First-principles data

compound	system	method	remark	result
short-circuited W(110)/Hf0.5Zr0.5O2(001)/W(110) capacitor with a polar Pca2_1 film	8 cation planes thick, ordered alloy, bcc W strained to fit the film, abrupt single-domain model, polarization counted from cubic fluorite, with 1/2 O added and 1/2 H added for each outermost cation at its top interface, polarized toward the top interface	r2SCAN+rVV10	not checked against measurements	out-of-plane zero-field polarization of the structure in the film's middle (counted from cubic fluorite) 55.6 μC/cm²; electric displacement field in the film's middle 55.8 μC/cm²; out-of-plane strain in the film's middle (relative to the bulk at the same in-plane lattice) -0.1 %; mean out-of-plane polar cation-anion offset in the bulk 0.29 Å
a shorted capacitor of wurtzite Al0.67Sc0.33N (0001) between Pt(111) electrodes	8 cation planes thick, ordered alloy with zigzag chains of the rarer cation, fcc Pt strained to fit the film, single domain, with 1 N added for each outermost cation at its top interface, polarized toward the top interface	r2SCAN+rVV10	not checked against measurements	out-of-plane zero-field polarization of the structure in the film's middle (counted from the layered hexagonal structure) 105.3 μC/cm²; electric displacement field in the film's middle 105.2 μC/cm²; out-of-plane strain in the film's middle (relative to the bulk at the same in-plane lattice) -0.1 %; mean out-of-plane polar cation-anion offset in the bulk 0.50 Å
P4mm PbTiO3(001) slab between two SrO-terminated SrRuO3(001) electrodes held at the same potential	17 cation planes thick, ending in TiO2, cubic perovskite SrRuO3 strained to fit the film, abrupt single-domain model, with Zr in place of all the outermost cations at its top interface, polarized away from the top interface	r2SCAN+rVV10	not checked against measurements; carriers spilled into the film in r2SCAN+rVV10, so barriers and fields reflect a pinned band edge, not the interface	out-of-plane zero-field polarization of the structure in the film's middle 67.9 μC/cm²
short-circuited Au(001)/BaTiO3(001)/Au(001) capacitor with a tetragonal P4mm film	16 cation planes thick, ending in TiO2 below and BaO above, fcc Au strained to fit the film, abrupt single-domain model, polarized toward the top interface	r2SCAN+rVV10	not checked against measurements; a band edge is near the Fermi level in r2SCAN+rVV10, so carriers may spill into the film	out-of-plane zero-field polarization of the structure in the film's middle 35.3 μC/cm²